First-principles data

Formula  Space group  System  Functional  Result
Be2CdSe3  Fdd2, #43  interstitial Ag atom  the study of a defect (r2SCAN, against HSE06's band edges, with one trapped carrier's self-interaction removed)  defect's formation energy in mid-gap, under the growth that favours it 2.33 eV; interstitial's formation energy in mid-gap, from its element 2.33 eV
SnCdAg2S4  Pm, #6  interstitial H atom  the study of a defect (r2SCAN+rVV10, against HSE06's band edges)  defect's formation energy in mid-gap, under the growth that favours it 0.31 eV
In2SbAs  P-4m2, #115  interstitial Pd atom  the study of a defect (r2SCAN+rVV10, against HSE06's band edges)  defect's formation energy in mid-gap, under the growth that favours it 1.50 eV; interstitial's formation energy in mid-gap, from its element 0.60 eV
Zn8Se7S  F-43m, #216  substitutional O impurity at the S site  the study of a defect (r2SCAN, against HSE06's band edges)  defect's formation energy in mid-gap, under the growth that favours it 0.99 eV; defect's formation energy in mid-gap on its cheapest site, under the growth that favours it 0.99 eV